DFT results

(100) CoNbP surface (Pnma, orthorhombic), 6.1 Å thin film; HSEsol (remark: doubtful: it includes the strain energy of another functional's geometry); surface energy 3.12 J/m2
Ti8C2N3 (C2/m), (110) surface, 5.1 Å film; DFT-r2SCAN; surface energy 2.55 J/m2
Ta5Nb2Ni6 (R-3m), (10-11) surface, 12.5 Å film; PET-OMat-S (machine-learned potential); surface energy 2.61 J/m2
(100) PbSe2Sn surface (P4/nmm, tetragonal), 8.7 Å thin film; HISS (remark: doubtful: it includes the strain energy of another functional's geometry); surface energy 0.18 J/m2
(111) cubic titanium hydride surface, 10.1 Å thin film; DFT-r2SCAN; surface energy 1.34 J/m2
(100) Ni2P2Tb surface (I4/mmm, tetragonal), 5.7 Å thin film; PBEsol+SOC; surface energy 1.76 J/m2
(11-20) AlCHf2 MAX phase surface (P6_3/mmc, hexagonal), 4.9 Å thin film; DFT-PBEsol; surface energy 2.53 J/m2
(100) CrB-type GaLa surface (Cmcm, orthorhombic), 4.5 Å thin film; DFT-PBEsol; surface energy 1.06 J/m2